## amorphous SiO2 with 4.1 OH per nm², reaction Ru(tmm)(CO)3 → Ru(tmm)(CO)2* + CO (Ru(tmm)(CO)3 = tricarbonyl(trimethylenemethane)ruthenium) at a full inhibitor layer of butyl(dimethylamino)dimethylsilane (bound by SiMe2(nBu)(NMe2) + H* → SiC6H15* + C2H7N; 2.1 per nm²), less one molecule per cell,, 1.45 nm² cell
r2SCAN+rVV10 results
remark: one patch of a glass that a learned potential made; the slab has a lower form
interatomic distance between the reacting ruthenium and oxygen atoms at the transition state: 2.72 Å
interatomic distance between the reacting ruthenium and carbon atoms at the transition state: 2.75 Å